Computed values

kotoite-type Cd₃B₂O₆, T/K = 600 | r2SCAN | median heat-carrier MFP: 13 nm | median group velocity of heat-carrying phonons: 2.4 km/s | median relaxation time of heat-carrying phonons: 4.8 ps
CdZnS2 in I-42d, electrons | r²SCAN + SOC | thermopower at 900 K for a doping level of 1e+18 cm⁻³: -420 μV K⁻¹ | thermopower at 900 K for a doping level of 1e+19 cm⁻³: -229 μV K⁻¹ | thermopower at 900 K for a doping level of 1e+20 cm⁻³: -83 μV K⁻¹
CuSiAsS in R3m, positive charge carriers (holes) | r²SCAN + SOC (remark: The undoped crystal's own electrons and holes change the coefficient by 10 μV/K or more up to 10¹⁹ per cm³ at 600 K and up to 10²⁰ at 900 K, and the second set's often at heavier doping and lower temperature too. Those values, of which some even have their sign reversed, hang on the gap, and on giving electrons and holes the same relaxation time. r2SCAN usually makes a gap too narrow. HSE06 gives these bands a gap of 0.99 eV) | thermopower at 900 K for a doping level of 1e+18 cm⁻³: -161 μV K⁻¹ | thermopower at 900 K for a doping level of 1e+19 cm⁻³: -66 μV K⁻¹ | thermopower at 900 K for a doping level of 1e+20 cm⁻³: 243 μV K⁻¹ | thermopower at 900 K for a doping level of 1e+21 cm⁻³: 115 μV K⁻¹
D022 Al₃V | r2SCAN | average phonon frequency of the V atoms: 254 cm^-1 | average phonon frequency of the Al atoms: 296 cm^-1